Simulation summary

With PBEsol (partly with r2SCAN force constants) + T-matrix and Boltzmann transport, we obtain for chlorine in an interstitial position in zinc-blende carborundum (defects of charge +1 at 1 × 10²⁰ cm⁻³, no scattering by free electrons or holes) (remark: the same calculation in r2SCAN missed its lab check on dopants that give free carriers; the defect's scattering is probably a little low; may not be converged in the phonon mesh; from a small supercell, whose images affect the defect strongly) a lattice thermal conductivity at 300 K (free paths limited by boundaries to 20 nm) of 29.3 W/(m K), a lattice thermal conductivity at 300 K (free paths limited by boundaries to 100 nm) of 63.4 W/(m K) and a lattice thermal conductivity at 300 K (free paths limited by boundaries to 1000 nm) of 107 W/(m K).